Relaxed structures from a DFT study of atomic H adsorbed on Rh(211) precovered with 7.5 C per nm²

They can include metastable forms and reference structures, such as a clean host or a free molecule. Learned potentials proposed many of the starting structures, and made any amorphous part.

A slab (C8Rh72), relaxed in rev-vdW-DF2 with the first 36 atoms held:
80
Lattice="10.4379 0 0 -2.0876 10.227 0 0 0 25" pbc="T T F"
Rh 9.394 0.852 6
Rh 7.307 2.557 6
Rh 5.219 4.261 6
Rh 3.131 5.966 6
Rh 1.044 7.67 6
Rh -1.044 9.375 6
Rh 3.479 0 6.778
Rh 1.392 1.704 6.778
Rh -0.696 3.409 6.778
Rh 7.654 5.114 6.778
Rh 5.567 6.818 6.778
Rh 3.479 8.523 6.778
Rh 5.915 0.852 7.556
Rh 3.827 2.557 7.556
Rh 1.74 4.261 7.556
Rh -0.348 5.966 7.556
Rh 8.002 7.67 7.556
Rh 5.915 9.375 7.556
Rh 0 0 8.334
Rh 8.35 1.704 8.334
Rh 6.263 3.409 8.334
Rh 4.175 5.114 8.334
Rh 2.088 6.818 8.334
Rh 0 8.523 8.334
Rh 2.436 0.852 9.112
Rh 0.348 2.557 9.112
Rh 8.698 4.261 9.112
Rh 6.611 5.966 9.112
Rh 4.523 7.67 9.112
Rh 2.436 9.375 9.112
Rh 6.959 0 9.89
Rh 4.871 1.704 9.89
Rh 2.783 3.409 9.89
Rh 0.696 5.114 9.89
Rh -1.392 6.818 9.89
Rh 6.959 8.523 9.89
Rh 9.377 0.83 10.633
Rh 7.295 2.558 10.615
Rh 5.209 4.252 10.624
Rh 3.121 5.959 10.625
Rh 1.033 7.661 10.632
Rh -1.046 9.365 10.63
Rh 1.388 1.674 11.447
Rh 9.717 3.394 11.418
Rh 7.619 5.095 11.441
Rh 5.542 6.799 11.421
Rh 3.463 8.496 11.409
Rh 1.375 10.196 11.454
Rh 5.91 0.797 12.191
Rh 3.786 2.493 12.215
Rh 1.696 4.216 12.187
Rh -0.4 5.93 12.161
Rh 7.943 7.66 12.199
Rh 5.901 9.357 12.165
Rh 10.402 0.08 13.026
Rh 8.428 1.724 13.014
Rh 6.298 3.415 13.085
Rh 4.197 5.136 13.079
Rh 2.097 6.883 13.071
Rh -0.02 8.609 13.099
Rh 8.684 4.298 13.744
Rh 6.638 5.995 13.831
Rh 4.562 7.708 13.795
C 6.728 1.574 13.929
Rh 0.238 2.609 13.868
C 4.5 3.317 13.9
C 2.351 5.097 13.88
C 0.213 6.798 13.869
C 8.505 8.591 13.894
Rh 2.532 9.323 13.86
Rh 2.427 0.862 14.131
Rh 5.112 10.094 14.619
Rh 0.604 5.114 14.778
Rh 8.942 6.846 14.771
C 6.15 7.551 14.837
Rh 5.022 1.705 14.928
Rh 2.83 3.517 14.966
C 3.888 0.18 15.154
C 1.489 2.172 15.157
Rh 7.269 8.941 15.341

A slab (C8Rh72), relaxed in rev-vdW-DF2 with the first 36 atoms held:
80
Lattice="10.4379 0 0 -2.0876 10.227 0 0 0 25" pbc="T T F"
Rh 9.394 0.852 6
Rh 7.307 2.557 6
Rh 5.219 4.261 6
Rh 3.131 5.966 6
Rh 1.044 7.67 6
Rh -1.044 9.375 6
Rh 3.479 0 6.778
Rh 1.392 1.704 6.778
Rh -0.696 3.409 6.778
Rh 7.654 5.114 6.778
Rh 5.567 6.818 6.778
Rh 3.479 8.523 6.778
Rh 5.915 0.852 7.556
Rh 3.827 2.557 7.556
Rh 1.74 4.261 7.556
Rh -0.348 5.966 7.556
Rh 8.002 7.67 7.556
Rh 5.915 9.375 7.556
Rh 0 0 8.334
Rh 8.35 1.704 8.334
Rh 6.263 3.409 8.334
Rh 4.175 5.114 8.334
Rh 2.088 6.818 8.334
Rh 0 8.523 8.334
Rh 2.436 0.852 9.112
Rh 0.348 2.557 9.112
Rh 8.698 4.261 9.112
Rh 6.611 5.966 9.112
Rh 4.523 7.67 9.112
Rh 2.436 9.375 9.112
Rh 6.959 0 9.89
Rh 4.871 1.704 9.89
Rh 2.783 3.409 9.89
Rh 0.696 5.114 9.89
Rh -1.392 6.818 9.89
Rh 6.959 8.523 9.89
Rh 9.368 0.853 10.614
Rh 7.295 2.555 10.618
Rh 5.209 4.258 10.638
Rh 3.123 5.96 10.633
Rh 1.041 7.659 10.618
Rh -1.031 9.351 10.613
Rh 1.396 1.696 11.421
Rh 9.722 3.398 11.44
Rh 7.62 5.096 11.44
Rh 5.551 6.778 11.406
Rh 3.455 8.491 11.426
Rh 1.389 10.206 11.449
Rh 5.907 0.792 12.178
Rh 3.781 2.505 12.219
Rh 1.691 4.215 12.194
Rh -0.423 5.948 12.189
Rh 7.974 7.69 12.231
Rh 5.928 9.347 12.206
Rh 8.327 10.211 12.846
Rh 8.402 1.727 13.007
Rh -0.022 8.582 12.996
Rh 6.275 3.421 13.078
Rh 4.223 5.206 13.119
Rh 2.089 6.899 13.101
Rh 8.687 4.229 13.836
Rh 4.551 7.765 13.764
C 6.576 8.222 13.829
C 6.701 1.539 13.911
Rh 0.261 2.534 13.912
C 4.48 3.372 13.916
C 2.339 5.084 13.887
Rh 6.639 6.165 13.945
C 0.183 6.897 13.908
Rh 2.481 9.372 13.881
Rh 2.288 0.782 14.084
C 0.364 0.726 14.628
Rh 0.585 5.146 14.732
Rh 5.145 10.106 14.678
Rh 2.739 3.412 14.789
Rh 4.979 1.712 14.88
Rh 8.979 7.117 14.929
C 3.762 0.259 15.146
C 8.06 5.479 15.053
Rh 7.616 9.346 15.137

A slab (C8Rh72), relaxed in rev-vdW-DF2 with the first 36 atoms held:
80
Lattice="10.4379 0 0 -2.0876 10.227 0 0 0 25" pbc="T T F"
Rh 9.394 0.852 6
Rh 7.307 2.557 6
Rh 5.219 4.261 6
Rh 3.131 5.966 6
Rh 1.044 7.67 6
Rh -1.044 9.375 6
Rh 3.479 0 6.778
Rh 1.392 1.704 6.778
Rh -0.696 3.409 6.778
Rh 7.654 5.114 6.778
Rh 5.567 6.818 6.778
Rh 3.479 8.523 6.778
Rh 5.915 0.852 7.556
Rh 3.827 2.557 7.556
Rh 1.74 4.261 7.556
Rh -0.348 5.966 7.556
Rh 8.002 7.67 7.556
Rh 5.915 9.375 7.556
Rh 0 0 8.334
Rh 8.35 1.704 8.334
Rh 6.263 3.409 8.334
Rh 4.175 5.114 8.334
Rh 2.088 6.818 8.334
Rh 0 8.523 8.334
Rh 2.436 0.852 9.112
Rh 0.348 2.557 9.112
Rh 8.698 4.261 9.112
Rh 6.611 5.966 9.112
Rh 4.523 7.67 9.112
Rh 2.436 9.375 9.112
Rh 6.959 0 9.89
Rh 4.871 1.704 9.89
Rh 2.783 3.409 9.89
Rh 0.696 5.114 9.89
Rh -1.392 6.818 9.89
Rh 6.959 8.523 9.89
Rh 9.371 0.853 10.623
Rh 7.295 2.557 10.614
Rh 5.212 4.256 10.63
Rh 3.126 5.96 10.63
Rh 1.045 7.658 10.619
Rh -1.04 9.354 10.621
Rh 1.383 1.691 11.426
Rh 5.562 6.807 11.403
Rh 3.459 8.481 11.443
Rh 1.394 10.204 11.441
Rh 9.727 3.393 11.456
Rh 7.617 5.09 11.464
Rh 5.901 0.782 12.183
Rh 3.773 2.495 12.218
Rh 1.697 4.216 12.21
Rh -0.417 5.946 12.159
Rh 7.981 7.668 12.182
Rh 5.911 9.354 12.159
Rh 8.286 10.168 12.875
Rh 8.403 1.712 13.002
Rh -0.024 8.605 12.983
Rh 6.268 3.398 13.083
Rh 4.237 5.176 13.077
Rh 2.103 6.878 13.119
Rh 8.615 4.243 13.828
Rh 6.638 6.087 13.825
C 0.213 6.93 13.845
Rh 4.617 7.754 13.801
C 6.701 1.519 13.915
Rh 0.286 2.508 13.899
C 4.457 3.336 13.915
C 2.427 5.068 13.877
Rh 2.512 9.362 13.894
Rh 2.319 0.789 14.054
C 0.415 0.714 14.614
C 6.407 7.844 14.584
Rh 0.525 5.181 14.736
Rh 5.19 10.097 14.664
Rh 2.73 3.433 14.83
Rh 8.926 7.022 14.787
Rh 4.99 1.712 14.907
C 3.774 0.255 15.138
Rh 7.598 9.26 15.167
C 9.047 5.188 15.351

A slab (C8Rh72), relaxed in rev-vdW-DF2 with the first 36 atoms held:
80
Lattice="10.4379 0 0 -2.0876 10.227 0 0 0 25" pbc="T T F"
Rh 9.394 0.852 6
Rh 7.307 2.557 6
Rh 5.219 4.261 6
Rh 3.131 5.966 6
Rh 1.044 7.67 6
Rh -1.044 9.375 6
Rh 3.479 0 6.778
Rh 1.392 1.704 6.778
Rh -0.696 3.409 6.778
Rh 7.654 5.114 6.778
Rh 5.567 6.818 6.778
Rh 3.479 8.523 6.778
Rh 5.915 0.852 7.556
Rh 3.827 2.557 7.556
Rh 1.74 4.261 7.556
Rh -0.348 5.966 7.556
Rh 8.002 7.67 7.556
Rh 5.915 9.375 7.556
Rh 0 0 8.334
Rh 8.35 1.704 8.334
Rh 6.263 3.409 8.334
Rh 4.175 5.114 8.334
Rh 2.088 6.818 8.334
Rh 0 8.523 8.334
Rh 2.436 0.852 9.112
Rh 0.348 2.557 9.112
Rh 8.698 4.261 9.112
Rh 6.611 5.966 9.112
Rh 4.523 7.67 9.112
Rh 2.436 9.375 9.112
Rh 6.959 0 9.89
Rh 4.871 1.704 9.89
Rh 2.783 3.409 9.89
Rh 0.696 5.114 9.89
Rh -1.392 6.818 9.89
Rh 6.959 8.523 9.89
Rh 9.387 0.842 10.623
Rh 7.304 2.55 10.627
Rh 5.218 4.251 10.623
Rh 3.106 5.939 10.641
Rh 1.041 7.669 10.618
Rh -1.054 9.368 10.618
Rh 1.368 1.68 11.422
Rh 9.731 3.394 11.427
Rh 7.63 5.082 11.439
Rh 5.551 6.783 11.422
Rh 3.462 8.508 11.409
Rh 1.364 10.205 11.436
Rh 5.875 0.807 12.196
Rh 3.789 2.531 12.196
Rh 1.719 4.245 12.198
Rh -0.355 5.93 12.183
Rh 7.956 7.604 12.18
Rh 5.872 9.32 12.199
Rh 4.161 5.179 13.026
Rh 2.173 6.825 13.033
Rh 0.027 0.015 13.105
Rh 8.392 1.739 13.084
Rh 6.275 3.464 13.1
Rh 0.018 8.535 13.056
Rh 0.402 2.544 13.715
Rh 8.673 4.243 13.833
Rh 2.415 0.86 13.879
C 6.555 1.644 13.901
C 4.401 3.489 13.918
Rh 6.662 5.989 13.893
C 0.46 6.766 13.896
Rh 4.464 7.684 13.871
C 8.632 8.393 13.854
Rh 2.462 9.339 13.858
C 6.532 10.141 13.912
Rh 2.647 3.413 14.661
Rh 0.731 4.993 14.721
Rh 4.831 10.189 14.829
Rh 4.912 1.843 14.971
Rh -1.19 6.815 14.979
Rh 7.054 8.568 15.031
C 3.768 0.325 15.07
C 5.792 7.132 15.092
C 9.363 4.907 15.406

A slab (C8HRh72), relaxed in rev-vdW-DF2 with the first 36 atoms held:
81
Lattice="10.4379 0 0 -2.0876 10.227 0 0 0 22.5" pbc="T T F"
Rh 9.394 0.852 6
Rh 7.307 2.557 6
Rh 5.219 4.261 6
Rh 3.131 5.966 6
Rh 1.044 7.67 6
Rh -1.044 9.375 6
Rh 3.479 0 6.778
Rh 1.392 1.704 6.778
Rh -0.696 3.409 6.778
Rh 7.654 5.114 6.778
Rh 5.567 6.818 6.778
Rh 3.479 8.523 6.778
Rh 5.915 0.852 7.556
Rh 3.827 2.557 7.556
Rh 1.74 4.261 7.556
Rh -0.348 5.966 7.556
Rh 8.002 7.67 7.556
Rh 5.915 9.375 7.556
Rh 0 0 8.334
Rh 8.35 1.704 8.334
Rh 6.263 3.409 8.334
Rh 4.175 5.114 8.334
Rh 2.088 6.818 8.334
Rh 0 8.523 8.334
Rh 2.436 0.852 9.112
Rh 0.348 2.557 9.112
Rh 8.698 4.261 9.112
Rh 6.611 5.966 9.112
Rh 4.523 7.67 9.112
Rh 2.436 9.375 9.112
Rh 6.959 0 9.89
Rh 4.871 1.704 9.89
Rh 2.783 3.409 9.89
Rh 0.696 5.114 9.89
Rh -1.392 6.818 9.89
Rh 6.959 8.523 9.89
Rh 9.385 0.848 10.618
Rh 7.299 2.55 10.64
Rh 5.214 4.254 10.632
Rh 3.127 5.959 10.612
Rh 1.056 7.658 10.607
Rh -1.075 9.373 10.622
Rh 1.368 1.692 11.444
Rh 9.706 3.391 11.45
Rh 7.648 5.07 11.416
Rh 5.541 6.79 11.417
Rh 3.477 8.503 11.445
Rh 1.396 10.215 11.425
Rh 5.874 0.8 12.231
Rh 3.772 2.5 12.178
Rh 1.668 4.232 12.193
Rh -0.334 5.973 12.153
Rh 8.038 7.607 12.241
Rh 5.914 9.311 12.178
Rh -0.024 8.497 12.859
Rh 0.07 0.01 13.009
Rh 2.056 6.882 12.991
Rh 8.388 1.712 13.076
Rh 6.337 3.5 13.113
Rh 4.156 5.199 13.071
Rh 0.333 2.542 13.833
C 4.462 3.411 13.845
Rh 6.55 6.048 13.763
C 6.622 1.665 13.927
Rh 8.734 4.615 13.945
C 2.265 5.208 13.908
Rh 4.544 7.683 13.88
C 6.73 10.034 13.909
Rh 2.329 0.81 14.04
C 8.45 6.678 14.015
Rh 2.29 9.302 14.085
Rh 4.833 1.74 14.743
Rh 2.715 3.439 14.721
Rh 7.21 8.365 14.714
C 0.374 9.207 14.654
Rh 7.092 0 14.875
C -0.31 3.824 15
Rh 0.675 5.421 14.975
Rh -0.664 7.609 15.183
C 3.76 8.802 15.159
H 3.02 1.741 15.482

A slab (C8HRh72), relaxed in rev-vdW-DF2 with the first 36 atoms held:
81
Lattice="10.4379 0 0 -2.0876 10.227 0 0 0 22.5" pbc="T T F"
Rh 9.394 0.852 6
Rh 7.307 2.557 6
Rh 5.219 4.261 6
Rh 3.131 5.966 6
Rh 1.044 7.67 6
Rh -1.044 9.375 6
Rh 3.479 0 6.778
Rh 1.392 1.704 6.778
Rh -0.696 3.409 6.778
Rh 7.654 5.114 6.778
Rh 5.567 6.818 6.778
Rh 3.479 8.523 6.778
Rh 5.915 0.852 7.556
Rh 3.827 2.557 7.556
Rh 1.74 4.261 7.556
Rh -0.348 5.966 7.556
Rh 8.002 7.67 7.556
Rh 5.915 9.375 7.556
Rh 0 0 8.334
Rh 8.35 1.704 8.334
Rh 6.263 3.409 8.334
Rh 4.175 5.114 8.334
Rh 2.088 6.818 8.334
Rh 0 8.523 8.334
Rh 2.436 0.852 9.112
Rh 0.348 2.557 9.112
Rh 8.698 4.261 9.112
Rh 6.611 5.966 9.112
Rh 4.523 7.67 9.112
Rh 2.436 9.375 9.112
Rh 6.959 0 9.89
Rh 4.871 1.704 9.89
Rh 2.783 3.409 9.89
Rh 0.696 5.114 9.89
Rh -1.392 6.818 9.89
Rh 6.959 8.523 9.89
Rh 9.368 0.856 10.614
Rh 7.298 2.555 10.616
Rh 5.211 4.256 10.637
Rh 3.123 5.959 10.633
Rh 1.039 7.662 10.616
Rh -1.033 9.352 10.616
Rh 1.397 1.693 11.423
Rh 9.724 3.398 11.442
Rh 7.623 5.092 11.441
Rh 5.553 6.776 11.407
Rh 3.456 8.491 11.425
Rh 1.391 10.204 11.449
Rh 5.908 0.792 12.176
Rh 3.782 2.502 12.228
Rh 1.681 4.21 12.184
Rh -0.421 5.948 12.193
Rh 7.975 7.692 12.231
Rh 5.93 9.354 12.203
Rh 8.328 10.222 12.86
Rh 8.416 1.726 13.005
Rh -0.024 8.584 13
Rh 6.292 3.416 13.076
Rh 4.239 5.198 13.111
Rh 2.088 6.911 13.092
Rh 8.701 4.225 13.837
Rh 4.558 7.763 13.759
C 6.583 8.209 13.806
C 6.715 1.524 13.905
C 4.519 3.359 13.924
C 2.37 5.118 13.854
Rh 6.642 6.155 13.94
C 0.175 6.911 13.917
Rh 2.491 9.375 13.88
Rh 2.297 0.765 14.088
Rh 0.247 2.49 14.06
C 0.381 0.646 14.664
Rh 2.738 3.44 14.745
Rh 0.624 5.142 14.725
Rh 5.153 10.098 14.682
Rh 5.002 1.709 14.893
Rh 8.974 7.082 14.934
C 3.777 0.265 15.148
C 8.039 5.45 15.06
Rh 7.607 9.296 15.147
H 0.92 3.442 15.489

A slab (C8HRh72), relaxed in rev-vdW-DF2 with the first 36 atoms held:
81
Lattice="10.4379 0 0 -2.0876 10.227 0 0 0 22.5" pbc="T T F"
Rh 9.394 0.852 6
Rh 7.307 2.557 6
Rh 5.219 4.261 6
Rh 3.131 5.966 6
Rh 1.044 7.67 6
Rh -1.044 9.375 6
Rh 3.479 0 6.778
Rh 1.392 1.704 6.778
Rh -0.696 3.409 6.778
Rh 7.654 5.114 6.778
Rh 5.567 6.818 6.778
Rh 3.479 8.523 6.778
Rh 5.915 0.852 7.556
Rh 3.827 2.557 7.556
Rh 1.74 4.261 7.556
Rh -0.348 5.966 7.556
Rh 8.002 7.67 7.556
Rh 5.915 9.375 7.556
Rh 0 0 8.334
Rh 8.35 1.704 8.334
Rh 6.263 3.409 8.334
Rh 4.175 5.114 8.334
Rh 2.088 6.818 8.334
Rh 0 8.523 8.334
Rh 2.436 0.852 9.112
Rh 0.348 2.557 9.112
Rh 8.698 4.261 9.112
Rh 6.611 5.966 9.112
Rh 4.523 7.67 9.112
Rh 2.436 9.375 9.112
Rh 6.959 0 9.89
Rh 4.871 1.704 9.89
Rh 2.783 3.409 9.89
Rh 0.696 5.114 9.89
Rh -1.392 6.818 9.89
Rh 6.959 8.523 9.89
Rh 9.384 0.847 10.618
Rh 7.303 2.551 10.639
Rh 5.216 4.253 10.64
Rh 3.127 5.956 10.617
Rh 1.054 7.644 10.612
Rh -1.074 9.384 10.608
Rh 1.378 1.691 11.441
Rh 9.718 3.39 11.436
Rh 7.624 5.074 11.433
Rh 5.558 6.786 11.436
Rh 3.47 8.502 11.435
Rh 1.391 10.223 11.412
Rh 5.874 0.8 12.202
Rh 3.778 2.501 12.185
Rh 1.675 4.242 12.198
Rh -0.368 5.975 12.224
Rh 8.019 7.655 12.226
Rh 5.908 9.302 12.193
Rh -0.02 8.509 12.838
Rh 0.052 0 13.008
Rh 2.077 6.861 13.012
Rh 8.401 1.723 13.081
Rh 4.193 5.162 13.075
Rh 6.359 3.498 13.161
Rh 0.385 2.493 13.841
C 8.786 6.489 13.765
Rh 4.457 7.688 13.837
C 6.608 1.615 13.894
C 4.495 3.383 13.862
Rh 8.789 4.423 13.944
C 2.298 5.177 13.927
Rh 6.758 6.092 13.948
Rh 2.385 9.283 13.893
C 6.692 10.093 13.913
Rh 2.357 0.743 14.034
C 0.551 9.108 14.609
Rh 2.743 3.397 14.722
Rh 4.894 10.139 14.745
Rh 4.826 1.675 14.752
Rh 0.681 5.371 14.97
C 5.83 7.366 15.048
Rh 7.258 8.579 14.985
C -0.247 3.739 15.064
Rh -0.718 7.609 15.117
H 2.995 1.69 15.474

A slab (C8HRh72), relaxed in rev-vdW-DF2 with the first 36 atoms held:
81
Lattice="10.4379 0 0 -2.0876 10.227 0 0 0 22.5" pbc="T T F"
Rh 9.394 0.852 6
Rh 7.307 2.557 6
Rh 5.219 4.261 6
Rh 3.131 5.966 6
Rh 1.044 7.67 6
Rh -1.044 9.375 6
Rh 3.479 0 6.778
Rh 1.392 1.704 6.778
Rh -0.696 3.409 6.778
Rh 7.654 5.114 6.778
Rh 5.567 6.818 6.778
Rh 3.479 8.523 6.778
Rh 5.915 0.852 7.556
Rh 3.827 2.557 7.556
Rh 1.74 4.261 7.556
Rh -0.348 5.966 7.556
Rh 8.002 7.67 7.556
Rh 5.915 9.375 7.556
Rh 0 0 8.334
Rh 8.35 1.704 8.334
Rh 6.263 3.409 8.334
Rh 4.175 5.114 8.334
Rh 2.088 6.818 8.334
Rh 0 8.523 8.334
Rh 2.436 0.852 9.112
Rh 0.348 2.557 9.112
Rh 8.698 4.261 9.112
Rh 6.611 5.966 9.112
Rh 4.523 7.67 9.112
Rh 2.436 9.375 9.112
Rh 6.959 0 9.89
Rh 4.871 1.704 9.89
Rh 2.783 3.409 9.89
Rh 0.696 5.114 9.89
Rh -1.392 6.818 9.89
Rh 6.959 8.523 9.89
Rh 9.366 0.855 10.613
Rh 7.293 2.555 10.617
Rh 5.209 4.258 10.637
Rh 3.123 5.961 10.632
Rh 1.042 7.659 10.618
Rh -1.028 9.35 10.609
Rh 1.396 1.694 11.419
Rh 9.722 3.394 11.441
Rh 7.622 5.096 11.439
Rh 5.552 6.778 11.407
Rh 3.458 8.489 11.43
Rh 1.39 10.204 11.453
Rh 5.911 0.792 12.184
Rh 3.78 2.503 12.217
Rh 1.692 4.213 12.193
Rh -0.421 5.945 12.19
Rh 7.976 7.691 12.23
Rh 5.93 9.346 12.205
Rh 8.328 10.213 12.842
Rh 8.396 1.721 13.005
Rh -0.023 8.577 12.995
Rh 6.272 3.428 13.079
Rh 4.224 5.209 13.121
Rh 2.093 6.9 13.102
Rh 8.692 4.223 13.836
Rh 4.563 7.769 13.781
C 6.571 8.217 13.822
C 6.685 1.575 13.907
Rh 0.256 2.519 13.913
C 4.466 3.377 13.91
C 2.345 5.08 13.882
Rh 6.647 6.158 13.933
C 0.199 6.89 13.907
Rh 2.485 9.374 13.882
Rh 2.285 0.772 14.086
C 0.365 0.705 14.629
Rh 0.595 5.126 14.73
Rh 5.084 10.14 14.701
Rh 2.726 3.405 14.792
Rh 4.953 1.717 14.878
Rh -1.429 7.095 14.938
C 8.057 5.475 15.047
Rh 7.633 9.298 15.138
C 3.755 0.25 15.153
H 6.299 10.128 15.941

A slab (C8Rh72), relaxed in rev-vdW-DF2 with the first 36 atoms held:
80
Lattice="10.4379 0 0 -2.0876 10.227 0 0 0 22.5" pbc="T T F"
Rh 9.394 0.852 6
Rh 7.307 2.557 6
Rh 5.219 4.261 6
Rh 3.131 5.966 6
Rh 1.044 7.67 6
Rh -1.044 9.375 6
Rh 3.479 0 6.778
Rh 1.392 1.704 6.778
Rh -0.696 3.409 6.778
Rh 7.654 5.114 6.778
Rh 5.567 6.818 6.778
Rh 3.479 8.523 6.778
Rh 5.915 0.852 7.556
Rh 3.827 2.557 7.556
Rh 1.74 4.261 7.556
Rh -0.348 5.966 7.556
Rh 8.002 7.67 7.556
Rh 5.915 9.375 7.556
Rh 0 0 8.334
Rh 8.35 1.704 8.334
Rh 6.263 3.409 8.334
Rh 4.175 5.114 8.334
Rh 2.088 6.818 8.334
Rh 0 8.523 8.334
Rh 2.436 0.852 9.112
Rh 0.348 2.557 9.112
Rh 8.698 4.261 9.112
Rh 6.611 5.966 9.112
Rh 4.523 7.67 9.112
Rh 2.436 9.375 9.112
Rh 6.959 0 9.89
Rh 4.871 1.704 9.89
Rh 2.783 3.409 9.89
Rh 0.696 5.114 9.89
Rh -1.392 6.818 9.89
Rh 6.959 8.523 9.89
Rh 9.368 0.853 10.614
Rh 7.296 2.554 10.617
Rh 5.209 4.258 10.638
Rh 3.123 5.96 10.633
Rh 1.041 7.659 10.618
Rh -1.031 9.351 10.613
Rh 1.396 1.696 11.42
Rh 9.723 3.397 11.44
Rh 7.621 5.096 11.44
Rh 5.552 6.777 11.407
Rh 3.455 8.491 11.427
Rh 1.39 10.205 11.45
Rh 5.907 0.791 12.179
Rh 3.783 2.505 12.22
Rh 1.691 4.215 12.194
Rh -0.422 5.947 12.19
Rh 7.974 7.689 12.232
Rh 5.928 9.347 12.205
Rh 8.328 10.211 12.846
Rh 8.404 1.725 13.006
Rh -0.021 8.58 12.996
Rh 6.279 3.421 13.077
Rh 4.225 5.203 13.119
Rh 2.09 6.899 13.101
Rh 8.691 4.226 13.835
Rh 4.554 7.762 13.765
C 6.579 8.22 13.827
C 6.702 1.538 13.91
Rh 0.264 2.531 13.911
C 4.485 3.371 13.917
C 2.341 5.081 13.885
Rh 6.642 6.162 13.945
C 0.186 6.896 13.91
Rh 2.484 9.372 13.883
Rh 2.292 0.781 14.083
C 0.371 0.722 14.627
Rh 0.589 5.144 14.733
Rh 5.145 10.105 14.678
Rh 2.743 3.41 14.788
Rh 4.986 1.715 14.887
Rh 8.984 7.113 14.934
C 3.769 0.262 15.146
C 8.063 5.477 15.052
Rh 7.615 9.344 15.135
